First-principles data

1. monoclinic IrPdSr6 [C2/m]: r2SCAN+rVV10 elastic stiffness C44 9.1 GPa, elastic stiffness C55 16.4 GPa, elastic stiffness C66 9.0 GPa, elastic stiffness C15 -5.1 GPa, elastic stiffness C25 1.4 GPa, elastic stiffness C35 -2.5 GPa
2. Pd15Zn4Sb [P4/mmm]: DFT (r2SCAN) V/N 15 Å^3/atom